Compound	Space group	Case	Functional	Remark	Result
hydrolysis of the Ga–As bond in the GaAs cluster model Ga(OH)₂(H₂O)-AsH₂ by H2O in aqueous solution	-	with 1 more explicit water, in pure H2O, by hydrolysis	ωB97M-V/SMD//B3LYP-D4	this method missed its lab check; includes the metal's uptake of water; the metal may hold too few waters	relative Gibbs free energy of transition state 2 vs. separated reactants, Ga–O bond forming and Ga–As bond breaking, at 25 °C 45.9 kJ/mol
rutile SnO2	P42/mnm	N on O's site next to N on O's site, charge 0, spin 1, about C2h symmetry, nucleus: O with 3 Sn at 2.06 to 2.08 Å, 2.92 Å from the atom with the most spin, mean of 4 alike	r2SCAN on HSE06 geometries	in a test radical the isotropic part was over 25% off the all-electron value	¹⁷O hyperfine coupling (A_xx + A_yy + A_zz)/3 -1.88 MHz; A_dip(¹⁷O) (A∥ = A_iso + 2A_dip) -2.21 MHz